Calculated properties

formula; symmetry; system; functional; remark; result; lab value
ZnSe0.25Te0.75/MgS on Zn0.79Cd0.21Se(110); -; -; HSE06 + spin-orbit coupling; -; "barrier height for electrons going from the first layer to the second layer -0.0432 eV; barrier height for holes going from the first layer to the second layer 2.54 eV; calculated band gap of the first layer 1.83 eV; calculated band gap of the second layer 4.33 eV"; -
Ti(0001)/LiYF₄(112) interface; -; -; r²SCAN+rVV10; this method failed a lab check: a work of adhesion's change between two substrates; "work of separation W_sep 1.17 J/m^2; adhesion energy Wad (capped at twice the metal's surface energy) 1.17 J/m^2; Young's contact angle 121 °"; -
Th6In2O; Fm-3m; (100) surface; DFT-r2SCAN; -; surface energy per unit area 1.0 J/m^2; -
BaS₃(001) (P4̄2₁m)/GdNbO₄(110) (C2/c) interface; -; -; r²SCAN+rVV10 with HSE06 band edges; 4f levels left out; "barrier height for holes going from the film to the substrate 1.55 eV; barrier height for electrons going from the substrate to the film -1.18 eV"; -
CdF₂(110) (Fm3̄m) on top of ZnF₂(110) (P4₂/mnm); -; -; r²SCAN+rVV10; -; "work of separation W_sep 0.803 J/m^2; smallest cross-interface atomic separation 1.92 Å; interface dipole Δ -1.49 eV"; -
Im-3m W(110) on R-3c LaAlO3(10-14); -; -; r²SCAN+rVV10; -; "smallest cross-interface atomic separation 2.13 Å; interface dipole Δ 1.50 eV"; -
film of Pt(111) (Fm3̄m) on CdS(0001)A (P6₃mc); -; -; r²SCAN+rVV10 with HSE06 band edges; this method failed a lab check: a barrier's change between two metals on one substrate; "n-type barrier height 1.25 eV; p-type barrier height 0.942 eV"; Pt on CdS: Schottky barrier for electrons 1.1 eV (300 K)
P63/mmc Ru(10-11) on Pnma NiSi(001); -; -; r²SCAN+rVV10; -; "work of separation W_sep 4.45 J/m^2; smallest cross-interface atomic separation 2.26 Å; contact potential Vc 0.451 eV"; -
ZrS2 on PtS2; -; -; r²SCAN+rVV10 with HSE06 band edges; -; barrier height for electrons going from the bottom layer to the top layer -0.711 eV; -
WB(001) (I4₁/amd) on top of MoB(001) (I4₁/amd); -; -; r²SCAN+rVV10; -; "work of separation W_sep 6.12 J/m^2; smallest cross-interface atomic separation 1.86 Å; contact potential Vc -0.0180 eV"; -
Xe(100) (Fm3̄m) on top of CaAgP(101̄0) (P6̄2m); -; -; r²SCAN+rVV10; -; "work of separation W_sep 0.208 J/m^2; smallest cross-interface atomic separation 3.36 Å; interface dipole Δ -0.490 eV"; -
SrF₂(110) (Fm3̄m) on top of Bi₂O₂Se(103) (I4/mmm); -; -; r²SCAN+rVV10; -; "work of separation W_sep 0.488 J/m^2; smallest cross-interface atomic separation 2.49 Å; interface dipole Δ -1.08 eV"; -
SnO(001) (P4/nmm)/SiGe(110) (F4̄3m) interface; -; -; r²SCAN+rVV10 with HSE06 band edges; -; "barrier height for holes going from the film to the substrate -0.197 eV; barrier height for electrons going from the substrate to the film -0.963 eV"; -
ordered Ga₀.₈₇₅Al₀.₁₂₅Sb; F4̄3m; -; r²SCAN+rVV10; -; net magnetization 0.0 μB per atom; -
F-43m CuBr(100) on I-4 Cu2ZnSnS4(100); -; -; r²SCAN+rVV10 with HSE06 band edges; -; "barrier height for holes going from the film to the substrate 0.151 eV; barrier height for electrons going from the substrate to the film 1.01 eV"; -
β-In₀.₂₅Ga₁.₇₅O₃–β-Al₀.₂₅In₀.₂₅Ga₁.₅O₃ heterointerface, strained to β-Al₀.₂₅In₀.₂₅Ga₁.₅O₃ (001); -; -; a dielectric-dependent hybrid + spin-orbit coupling; this method failed a lab check: barrier for holes; barrier height for holes going from the first layer to the second layer -0.0116 eV; -